Calculated properties

[PBE0-D3(BJ) on r²SCAN+rVV10 geometries] amorphous phase of In2O3, reaction In-O + H2O → In-OH + H-O of one molecule with one In-O bond, one typical reaction site, bond length 2.15 Å, first shell of the attacked In: 5 O, of the leaving O: 4 In at 96°, 102° and 110° to the bond (remark: a learned potential made the glass): calculated HOMO–LUMO gap at Γ of the initial molecule-free cell = 2.83 eV
[PBE0-D3(BJ)//ωB97X-D3(BJ)] dissociative (e,2e) reaction of gas-phase TaCl2Br2 leading to neutral TaCl2Br and the Br⁺ ion (remark: not checked against measurements; a ground state's spin is unsure): thermodynamic threshold (T = 0 K) = 15.57 eV
[HSE] LaRh3Si2 (P6/mmm, No. 191) (remark: not checked against measurements; the lattice has imaginary phonons at 295 K in one or more functionals): ρλ along the a axis at constant λ = 45.9 ×10⁻¹⁶ Ω m², ρλ along the c axis at constant λ = 8.75 ×10⁻¹⁶ Ω m², (ρ₀λ)_avg, average over transport directions, constant mean free path = 19.0 ×10⁻¹⁶ Ω m²
[harmonic transition-state theory on rev-vdW-DF2] surface decomposition of SiH2Br* to SiH2* + Br* on the Si termination of NbSi2(10-12) (remark: this method missed its lab check on barriers; no saddle, as the path falls straight to the products): log10(k1/s⁻¹), forward step, T = 200 °C = 10.5, log10(k1/s⁻¹), forward step, T = 300 °C = 10.8, log10(k1/s⁻¹), forward step, T = 400 °C = 11.1, log10 of the reverse rate constant in s⁻¹ at 300 °C, per site at unit coverages = 5.6
[RPBE//rev-vdW-DF2] C2H2 adsorbed on the Si-terminated C54 TiSi2(111) surface (remark: the same calculation in rev-vdW-DF2 missed its lab check): binding energy to the surface (negative if bound) = -1.85 eV, formation energy (reference species: CH4(g), H2(g)) = 2.69 eV
[LAK on r²SCAN geometries] amorphous indium zinc oxide with an atomic In:Zn ratio of 1:3, Zn atom (bonded to 4 O; 2.64 Å from the defect) (the higher in coupling of 2 such) at interstitial H (charge +1; as a hydroxyl; nearest metals Zn at 2.5 Å, Zn at 2.5 Å, Zn at 2.6 Å, Zn at 2.6 Å and Zn at 2.6 Å) (remark: such values missed their lab check; a learned potential made the glass; includes a lasting rearrangement of the glass): C_Q(⁶⁷Zn) = 19.2 MHz
[r²SCAN] TiN (Fm-3m, No. 225), boron interstitial defect (B_i), most stable position, B coordination: 3 N + 1 Ti: partial charge on boron from Bader analysis = 1.73 e, V_Bader(B) = 2.4 Å³
[r²SCAN+rVV10] Cl-passivated Si(001)-(2×1), reaction Si2H6(g) + Cl* → SiH3* + SiH3Cl(g) (exchange with a surface group; the two bonds swap partners) at a surface Ge atom next to Ge, 2.36 nm² surface cell (remark: not checked against measurements): adsorption energy of the reactant before it reacts (negative values mean binding) = -0.21 eV, reaction energy ΔE, separated reactants → separated products = -0.71 eV, energy change from separated reactants to products still adsorbed on the surface = -0.58 eV
[ωB97X-D3(BJ)] gaseous TaEtCl3⁻, triplet, anion of: trichloro(ethyl)tantalum (remark: a ground state's spin is unsure): Ta–C interatomic distance (central atom to ligand) = 2.181 Å, Ta–Cl interatomic distance (central atom to ligand) = 2.394 Å, smallest carbon–tantalum–chlorine angle = 101 deg, largest C–Ta–Cl bond angle = 107 deg, θ_min(Cl–Ta–Cl) = 110 deg, maximum Cl–Ta–Cl valence angle = 115 deg
[LAK ΔSCF on r²SCAN geometries] underdense amorphous InGaZnO4 of density 5.53 g/cm³, O atom (neighbours Zn at 1.90 Å (which has 4 O), Zn at 1.96 Å (4 O), Zn at 1.98 Å (4 O), Zn at 2.05 Å (5 O); 2.6 Å from the defect) at interstitial H (charge -1; as H on metal; nearest metals Zn at 1.6 Å, Zn at 1.7 Å, Zn at 2.5 Å, Zn at 2.9 Å and Zn at 3.1 Å) (remark: not checked against measurements; a learned potential made the glass; usually not the lowest form at this charge; includes a lasting rearrangement of the glass; without the cell's charged background, about 0.2 eV higher per unit of positive charge): O 1s core-level shift (CLS) from the mean O binding energy in the pristine film = -0.54 eV
[PBEsol on rescaled r²SCAN geometries] WSi2 (I4/mmm, No. 139), unsupported 1.19-nm-thick nanosheet with (101) faces, made, 12-atomic-layer slab, both surfaces Si-terminated, unrelaxed spacing of 0.99 Å to the subsurface W layer, T = 300 K, transport along [1-1-1] (remark: not checked against measurements): ballistic conductance normalised to width = 6.60 G₀/nm, area-specific ballistic conductance G_bal/A = 0.430 ×10¹⁵ S/m², ballistic conductance per unit area normalised by its bulk value = 2.57, σ/σ_bulk (same constant τ) = 1.15
[rev-vdW-DF2] reaction Al(CH3CH(CH2)CH3)2(CH2CHCH2)* → Al(CH3CH(CH2)CH3)(CH2CHCH2)* + CH3CH(CH2)CH3* on Al/Co-terminated CoAl(110) (remark: this method missed its lab check): TS energy vs. gas-phase reactant = -2.79 eV
[ωB97M-V//ωB97X-D3(BJ)] gaseous GaF2(CO), name: carbonyldifluorogallium (remark: not checked against measurements): adiabatic EA (anion relaxes to weakly associated fragments) = 2.90 eV
[r²SCAN on r²SCAN+rVV10 geometries] amorphous SiO2 with 4.1 OH per nm², Hf atom (bonded to 4 N, and to O of the surface) of intact adsorbed Hf(NEtMe)4, coverage 0.69 per nm² (remark: one small patch, and a learned potential made the glass; the surface is metastable, as it has a lower form; at best metastable, as a reacted form is lower): Bader atomic charge q(Hf) in the electronic ground state = 2.37 e, final-state partial charge on Hf from Bader analysis, including the charge of the core hole = 2.36 e, Bader electrons gained by the adsorbate upon core-hole creation (overestimates the charge transfer) = 0.12
[HSE06 (partly with r²SCAN force constants) + T-matrix and Boltzmann transport] Si, hydrogen interstitial defect (H_i), defect charge -1, concentration 1e20 cm⁻³, carrier-phonon scattering not included (remark: the same calculation in r2SCAN missed its lab check on dopants that give free carriers; from a small supercell, whose images affect the defect strongly): lattice thermal conductivity at 300 K with a boundary scattering length of 20 nm = 15.3 W m⁻¹ K⁻¹, lattice thermal conductivity at 300 K with a boundary scattering length of 100 nm = 33.3 W m⁻¹ K⁻¹, lattice thermal conductivity at 300 K with a boundary scattering length of 1000 nm = 63.5 W m⁻¹ K⁻¹
[CCSD(T)//ωB97X-D3(BJ)] gaseous Hdmap, name: 1-dimethylamino-2-propanol: vertical IP = 8.84 eV, adiabatic ionization energy (AIE) = 7.63 eV
[r²SCAN] wurtzite GaN with 8.33% Ca and 8.33% Zr on the cation sublattice, 0 GPa, Ga40Ca4Zr4N48 quasirandom supercell, single configuration (remark: not checked against measurements): kt² = 3.3 %
[RPBE//rev-vdW-DF2] the reaction CNH* → CN* + H* on Al-terminated θ-CuAl2(001) (remark: the surface itself rearranges): activation energy (Ea) relative to the adsorbed reactant state = 0.98 eV
[r²SCAN+rVV10//rev-vdW-DF2] MoO(OH)Br2(a) → MoO2Br2(a) + H(a) on the Mo(321) facet (remark: the same calculation in rev-vdW-DF2 missed its lab check): activation energy (Ea) relative to the adsorbed reactant state = 0.58 eV
[r²SCAN] a-In–Ga–Zn–O with cation ratio In:Ga:Zn = 1:1:2, In atom (bonded to 4 O; 3.56 Å from the defect) at interstitial H (charge +1; as a hydroxyl; nearest metals Zn at 2.3 Å, In at 2.5 Å, Zn at 2.6 Å, In at 2.7 Å and Zn at 3.2 Å) (remark: such values missed their lab check, which had only other elements; a learned potential made the glass): ¹¹⁵In quadrupole coupling C_Q (eQV_zz/h) = -350 MHz, quadrupolar asymmetry = 0.39
[HSE06-D3(BJ)//r²SCAN+rVV10] OH-terminated wz-CoO(0001), 5.7 bridge-bonded OH per nm², a model for cobalt's native oxide, reaction O-H* + Hf(OiPr)4 → O-Hf(OiPr)3* + iPrOH (Hf(OiPr)4 = tetraisopropoxohafnium), 1.40 nm² supercell (remark: r2SCAN+rVV10 missed its lab check on barriers): transition-state energy referenced to the reactants at infinite separation = -2.31 eV
[PBE0-D3(BJ)//ωB97X-D3(BJ)] SBr → S + Br (gas phase) (remark: not checked against measurements): bond dissociation energy at 0 K = 2.64 eV
[LAK on r²SCAN geometries] a-In–Ga–Zn–O with cation ratio In:Ga:Zn = 2:2:1, Ga atom (bonded to 5 O; 3.96 Å from the defect) at interstitial H (charge -1; as H on metal; nearest metals Ga at 1.8 Å, Zn at 1.9 Å, In at 2.0 Å, Ga at 3.3 Å and Zn at 3.7 Å) (remark: such values missed their lab check; a learned potential made the glass; usually not the lowest form at this charge): C_Q (e²qQ/h) of ⁷¹Ga = 15.7 MHz
[HSE06 on r²SCAN geometries] amorphous indium zinc oxide with an atomic In:Zn ratio of 5:1, Zn atom (bonded to 4 O; 3.86 Å from the defect) at an O vacancy holding one H (charge +1; as H on metal; the missing O was bonded to 4 In; nearest metals In at 2.0 Å, In at 2.2 Å, In at 2.8 Å, In at 3.0 Å and In at 3.6 Å) (remark: such values missed their lab check; a learned potential made the glass): C_Q(⁶⁷Zn) = -18.3 MHz
[r²SCAN+rVV10] substrate-free ZrO2 film 8 cation layers thick, cut parallel to the (112) plane of the tetragonal P42/nmc crystal, Miller indices based on a 3.6 × 3.6 × 5.2 Å unit cell, replacement of 3 O with 2 N, 1 such per 37 Å² cell on each surface (remark: not checked against measurements; it may have no barrier to the lower form; only metastable): layer-averaged bond length for cation layer 7 (layer 1 at the face with the higher vacuum level) = 2.151 Å, layer-averaged bond length for cation layer 8 (layer 1 at the face with the higher vacuum level) = 2.058 Å
[RPBE] B at the Σ5 symmetric tilt grain boundary on the (210) plane with [001] tilt axis in fcc Ir, solute coverage of one atom per 0.83 nm² (remark: only its sign in r2SCAN was checked against measurements; the fracture surfaces are metastable): Rice-Wang embrittlement energy per solute atom, signed negative for embrittlers and positive for cohesion enhancers, solute at its lowest-energy site on either fracture surface = -0.09 eV
[B2GP-PLYP-D3(BJ)//ωB97X-D3(BJ)] the gas-phase ion-pair formation e⁻ + ReO(NMe2) → Re(NMe2)⁺ + O⁻ + e⁻ (remark: not checked against measurements; a ground state's spin is unsure): thermodynamic threshold (T = 0 K) = 12.51 eV
[r²SCAN] SnO2 (tetragonal, P42/mnm) with 4.17% Ti occupancy of the Sn site (1.1×10²¹ cm⁻³), periodic dopants in charge state q = 0, undoped lattice parameters from r2SCAN, w/o SOC (remark: not checked against measurements): mean energy of the third-lowest Ti d level in the conduction band (above the valence band edge) = 5.28 eV, bottom of the third-lowest Ti d level in the conduction band (above the valence band edge) = 4.85 eV, top of the third-lowest Ti d level in the conduction band (above the valence band edge) = 5.68 eV, filling of the third-lowest Ti d level in the conduction band = 0.0 %, share on Ti of the third-lowest Ti d level in the conduction band = 36 %
[r²SCAN] Cl on O's site in amorphous In-Ga-Zn oxide (In:Ga:Zn = 1:3:2), at an O site originally bonded to Ga at 1.79 Å, Zn at 1.94 Å, Zn at 2.10 Å, In at 2.41 Å (remark: a learned potential made the glass; not checked against measurements; one site in one model): V_O filling energy per ½Cl2 (charge 0 vacant, +1 occupied, εF at the CBM, negative if energy is released) = -0.77 eV, V_O filling energy per ½Cl2 (charge +2 vacant, +1 occupied, εF at the CBM, negative if energy is released) = -1.79 eV
[PW6B95-D3(BJ)//ωB97X-D3(BJ)] gas-phase ligand exchange Si(CH3)3(N(CH3)2) + AlH3 → SiH(CH3)3 + AlH2(N(CH3)2) (remark: not checked against measurements): activation enthalpy at 298 K relative to the separated reactants on the singlet surface = -25.6 kJ/mol
[r²SCAN] S substituting for Ti at the metastable form of the coincidence interface of C54 TiSi2(001) with N-terminated TiN(111), most stable site, one solute atom per 1.38 nm², matched at 7:19 surface cells, rotated by 4.2°, TiN strained by -3.1% and -3.6%, with a the shortest axis and c the longest (remark: an idealized interface, with no sites tried inside the TiN; the clean interface may be only metastable): shortest S-Si distance from the solute = 2.18 Å, shortest S-Ti distance from the solute = 2.53 Å, shortest S-N distance from the solute = 2.69 Å, Bader charge of the sulfur solute = -1.46 e, S solute Voronoi volume = 15.0 Å³
[PBEsol on HSE06 geometries] C-type Y2O3, oxygen monovacancy (V_O), charge -1, spin 1/2, about C1 symmetry, nucleus: Y with 5 O at 2.23 to 2.33 Å, 3.55 Å from the atom with the most spin: atomic spin population (Voronoi partitioning) = 0.005 electrons